Task: estimate the SCAN+rVV10 result for a Sc<sub>In</sub> center in La<sub>6</sub>In<sub>2</sub>CO (No. 225) (1 in every 8 substituted) (remark: doubtful: it includes the strain energy of another functional's geometry).
Answer: substitution energy E<sub>sub</sub> 2.9 eV

Q: What does HSE06+D3(BJ) give for a Sb<sub>Se</sub> center (site 1 of 6) in NbMo<sub>3</sub>Se<sub>6</sub>Te<sub>2</sub> (No. 1) (1 in every 12 substituted)?
A: The substitution energy E<sub>sub</sub> is 1.8 eV.

Task: estimate the PET-OMat-S (machine-learned potential) result for a Fe<sub>Al</sub> center (site 1 of 2) in In<sub>2</sub>AlAs<sub>3</sub> (No. 6) (1 in every 4 substituted).
Answer: substitution energy E<sub>sub</sub> 2.1 eV

Q: What does PET-MAD-S 1.6 (machine-learned potential) give for an Au<sub>Ir</sub> center in Y<sub>4</sub>RuIr (No. 15) (1 in every 4 substituted)?
A: The substitution energy E<sub>sub</sub> is 0.2 eV.

Task: estimate the MS1 result for a Bi<sub>As</sub> center (site 2 of 3) in ordered GaP<sub>0.125</sub>As<sub>0.625</sub>Sb<sub>0.25</sub> (No. 25) (1 in every 10 substituted) (remark: doubtful: it includes the strain energy of another functional's geometry).
Answer: substitution energy E<sub>sub</sub> 1.1 eV

Q: What does mBEEF give for Zr substituting for Ta in TiTaMo2 (P4/mmm) (1 in 8) (remark: doubtful: it includes the strain energy of another functional's geometry)?
A: The substitution energy E<sub>sub</sub> is 0.8 eV.

Q: What does DFT-HSE06 give for B substituting for C (site 2 of 2) in Ti5C4N (R-3m) (1 in 16)?
A: The substitution energy E<sub>sub</sub> is 1.2 eV.

Task: estimate the DFT-r2SCAN result for Zn(Al) (next to 6 Al, 2 Mo, 2 Rh and 2 W) in tetragonal WMoRhAl5 intermetallic (P4/mmm) (site fraction 1/20).
Answer: substitution energy E<sub>sub</sub> 0.7 eV

Task: estimate the DFT (LDA) result for Zr substituting for Ti in orthorhombic CaTiO3 (Pnma) (1 in 8) (remark: doubtful: it includes the strain energy of another functional's geometry).
Answer: substitution energy E<sub>sub</sub> -0.1 eV

Task: estimate the SevenNet-0 (machine-learned potential) result for a Cd<sub>Mg</sub> center in CaMgAg<sub>4</sub> (No. 216) (1 in every 4 substituted).
Answer: substitution energy E<sub>sub</sub> 0.0 eV

Q: What does DFT (LDA) give for a Bi<sub>S</sub> center in CuAu-ordered CuInS<sub>2</sub> (No. 115) (1 in every 16 substituted) (remark: doubtful: it includes the strain energy of another functional's geometry)?
A: The substitution energy E<sub>sub</sub> is 2.5 eV.

Q: What does SevenNet-0 (machine-learned potential) give for an As<sub>Ge</sub> center in PdGeS (No. 29) (1 in every 8 substituted)?
A: The substitution energy E<sub>sub</sub> is 0.1 eV.

Task: estimate the DFT-PBEsol result for Te substituting for Se (site 2 of 2) in Ba4Se2IBr (P2/m) (1 in 8).
Answer: substitution energy E<sub>sub</sub> 0.8 eV

Task: estimate the DFT-PBEsol result for Ba substituting for Rb in RbGaPH (P3m1) (1 in 9).
Answer: substitution energy E<sub>sub</sub> -0.1 eV

Task: estimate the DFT-HSE06 result for a Ge<sub>Bi</sub> center (8-fold site) in BaCaZnBi<sub>2</sub> (No. 36) (1 in every 12 substituted).
Answer: substitution energy E<sub>sub</sub> 1.1 eV

Q: What does SevenNet-0 (machine-learned potential) give for Gd substituting for Nb (site 2 of 2) in BiNbO4 (P-1) (1 in 4)?
A: The substitution energy E<sub>sub</sub> is 1.1 eV.